Computed values

bare NiSi(010), in the setting Pnma, whose b is the shortest axis, surface Ni atom (bonded to 5 Si, and to Al of the adsorbate; 0.1 Å below the adsorbate-free surface's top heavy atom) beside intact adsorbed AlMe2Cl, coverage 0.89 per nm²; PBEsol ΔSCF on r2SCAN+rVV10 geometries (remark: its lab check passed, but had no case like this; the thin slab distorts; the surface is metastable, as it has a lower form; its calibration, in a metal, may not carry over; at best metastable, as a reacted form is lower); E_B(Ni 2p3/2) (E_F = 0, calibrated to one experimental line) 853.32 eV
bare NiAl (110) substrate, surface Ni atom (bonded to 6 Al and 4 Ni, and to C of the adsorbate; 0.1 Å below the adsorbate-free surface's top heavy atom; one of 2 alike) beside reacted GaEt3 (split into C4H10Ga (on Al and Ni) and C2H5 (on Al and Ni)), surface coverage 1.08 nm⁻²; PBEsol ΔSCF on r2SCAN+rVV10 geometries (remark: its lab check passed, but had no case like this; other products may be lower); E_B(Ni 2p3/2) (E_F = 0, calibrated to one experimental line) 852.46 eV; XPS chemical shift of Ni 2p3/2 from the substrate component -0.41 eV